DFT results

formula; functional; shortest distance to an Ru atom at the most stable adsorption site [Å]; adatom height at the lowest-energy site, relative to the outermost atom of the clean surface [Å]; Bader charge at the most stable site [e]; adatom spin moment magnitude (Hirshfeld) at the preferred adsorption site [μB]; energy in the hcp hollow less that in the fcc hollow [eV]
one Co atom adsorbed on the Ru(0001) slab with an applied equibiaxial tensile strain of 1.5%; r²SCAN+rVV10; 2.41; 1.74; 0.19; 2.27; -0.194